Computed values

Crystal & Space group & Theory & Result \\
\hline
ordered Ga$_{0.5}$Al$_{0.5}$N & P3m1 & GW (G₀W₀@LDA) & theoretical minimum direct energy gap 4.135 eV \\
SnGeSi$_4$O$_{12}$ & C2 & MACE-MPA-0+D3(BJ) (machine-learned potential) & ΔE$_f$ -2.55 eV atom⁻¹ \\